Simulation summary

HSE06 on r2SCAN geometries gives an In atom (bonded to 7 O; to 6 O without the defect; 3.11 Å from the defect) at interstitial H (charge +1; as a hydroxyl; nearest metals Zn at 2.5 Å, In at 2.6 Å, In at 2.6 Å, In at 2.7 Å and Ga at 2.9 Å) in low-density non-crystalline InGaZnO4 (mass density 5.53 g/cm³) (remark: such values missed their lab check, which had only other elements; a learned potential made the glass) a ¹¹⁵In NMR quadrupolar coupling parameter C_Q of 227 MHz.